Simulation summary

SevenNet-l3i5 (machine-learned potential) predicts that LiNO2 (Imm2) has a mean atomic volume of 10.8 Å³/atom.

DFT (PBE) gives PtPdSi2 (Pmc2_1) a mean atomic volume of 15.2 Å³/atom.